{"compound": "GaIn2BNP3", "space_group": "#1", "method": "PBEsol", "transverse speed of sound in a polycrystal [km/s]": 3.291, "elastic Debye temperature [K]": 421.7}
{"compound": "Sc3CP (110) surface", "space_group": "#63", "system": "slab thickness = 10.0 Å", "method": "r2SCAN+D3(BJ)", "work function [eV]": 3.41}
{"compound": "CaPtAuAl2", "space_group": "P4/nmm", "system": "neutral Ca-on-Au antisite, 30-atom cell", "method": "r2SCAN", "mean outward shift of the defect site's first shell of neighbours [Å]": 0.298, "largest shift of a host atom [Å]": 0.315}
{"compound": "Sn2IrCoMg2", "space_group": "#115", "method": "LDA", "remark": "doubtful: it includes the strain energy of another functional's geometry", "energy of mixing from MgCoSn and MgIrSn in the P4/nmm structure [meV/atom]": 10.82}